DFT results

Compound; Space group; Method; Result
SrHI2; C2/m, no. 12; HSE06; theoretical band-gap energy 4.8 eV
Ra2LuO3Cl; P4/nmm; r2SCAN shifted to the HSE06 gap; "long-wavelength refractive index 1.90; ε_inf 3.60; refractive index at 589 nm 1.93; long-wavelength birefringence 0.025; birefringence Δn at 589 nm 0.027; V_d 44"